Calculated properties

Q: What does r2SCAN+rVV10 give for Cs3SmP2S8 (P2_1/c)?
A: The B/G is 1.97, the compressional wave velocity is 3.16 km/s, the transverse sound velocity is 1.74 km/s, the Debye-averaged speed of sound is 1.94 km/s, the T_Debye is 189 K and the minimum lattice thermal conductivity κ_min is 0.40 W/m·K.